Rb5Cl4I (C2/m), (110) surface, 13.4 Å film / DFT-PBEsol / electron affinity: 1.52 eV